DFT results

Ga$_3$Co$_4$Ge [P4/mmm]; GGA-PBEsol; lowest optical phonon at the zone centre (negative if imaginary) 77.61 cm⁻¹
Nb2RhAu2 [Immm]; GGA-PBEsol; lowest optical phonon at the zone centre (negative if imaginary) 57.32 cm⁻¹
Au$_5$Hf [C2/m]; PET-OMAD-S (machine-learned potential); lowest optical phonon at the zone centre (negative if imaginary) 56.83 cm⁻¹
In$_2$AuPd$_8$ [C2/m]; PET-MAD-S 1.6 (machine-learned potential); lowest optical phonon at the zone centre (negative if imaginary) 75.12 cm⁻¹
Ag$_2$Ca$_3$Ba$_2$ [C2/m]; PET-MAD-S 1.6 (machine-learned potential) (remark: doubtful: it relaxed to a cell whose proportions differ from the given one's by over 8%); lowest optical phonon at the zone centre (negative if imaginary) 52.31 cm⁻¹
CoRh [P2/m]; PET-OMat-S (machine-learned potential); lowest optical phonon at the zone centre (negative if imaginary) 102.3 cm⁻¹
PtMo$_2$Ti$_3$ [Cmmm]; MACE-MPA-0 (machine-learned potential); lowest optical phonon at the zone centre (negative if imaginary) 89.72 cm⁻¹
TaNi2P2 [P-3m1]; GGA-PBEsol; lowest optical phonon at the zone centre (negative if imaginary) 145.3 cm⁻¹